{"formula": "YOs2P2 (yttrium osmium phosphide)", "sg": "I4/mmm", "xc": "r²SCAN", "volume per atom [Å³ per atom]": 15.8}
{"formula": "Re3S4SeTe", "sg": "Cm", "xc": "LDA", "DOS near E_F (about ±0.4 eV) [states/eV per atom]": 0.440}
{"formula": "Cs2AuI (cesium gold iodide)", "sg": "R-3m", "xc": "SevenNet-0 (machine-learned potential)", "formation energy from the elements [eV atom⁻¹]": -1.01}
{"formula": "Ni-Zn-Al compound Ni4ZnAl3", "sg": "P4/mmm", "xc": "PBEsol", "C33 [GPa]": 209.4, "C44 [GPa]": 125.4, "Poisson's ratio (Voigt–Reuss–Hill average)": 0.323, "longitudinal wave velocity of the polycrystalline aggregate [km s⁻¹]": 6.248, "polycrystalline transverse sound velocity [km s⁻¹]": 3.197, "Θ_D (elastic) [K]": 470.3}
{"formula": "NaCa2PO", "sg": "P4/mmm", "xc": "SOGGA", "bulk elastic modulus [GPa]": 66}
{"formula": "Fe2BiNbO6 (iron bismuth niobium oxide)", "sg": "R3", "xc": "optB86b-vdW+U", "net magnetization [μB per atom]": 0.80}
{"formula": "TiV3O6 (titanium vanadium oxide)", "sg": "R3", "xc": "PBEsol", "remark": "doubtful", "polycrystalline transverse sound velocity [km s⁻¹]": 4.216, "Θ_D (elastic) [K]": 662.6}
{"formula": "Sc-Pt-Ag compound ScPt2Ag", "sg": "I4/mmm", "xc": "PBEsol", "room-temperature resistivity [micro-ohm cm]": 8.3}
{"formula": "CuCd2GaSe4 (copper cadmium gallium selenide)", "sg": "I-4", "case": "biaxially strained by -3.6% in the (110) plane", "xc": "SevenNet-l3i5 (machine-learned potential)", "remark": "without LO-TO splitting", "highest optical phonon frequency at Γ [1/cm]": 233}
{"formula": "HgAg2GeSe4", "sg": "I-42m", "xc": "HSE06", "calculated band gap E_g [eV]": 0.64}
{"formula": "Y4SiSeS2", "sg": "P2/m", "xc": "PBEsol", "remark": "without LO-TO splitting", "highest optical phonon frequency at Γ [1/cm]": 332}
{"formula": "Ag2MnSnSe4 (silver manganese tin selenide)", "sg": "I-42m", "xc": "PBEsol+SOC", "DOS near E_F (about ±0.2 eV) [states/eV per atom]": 0.092, "maximum site-projected spin moment [μB]": 4.191, "largest absolute orbital contribution to an atom's magnetic moment [μB]": 0.016}